{"formula": "NaAlSnO4", "sg": "I-4", "xc": "MACE-MPA-0 (machine-learned potential)", "remark": "without LO-TO splitting", "highest optical phonon frequency at Γ [cm-1]": 751}